When CdZnV2O7 [C2, monoclinic] (+1.5% (001) biaxial strain) is calculated with DFT-LDA, the largest Zn–ligand distance in the first coordination shell is 2.122 angstrom and the relative change in the (001) interplanar spacing is -1.773 %.
We ran DFT (PBEsol) on B3N2P [P3m1, trigonal] and found that its computed band gap is 0.00 eV.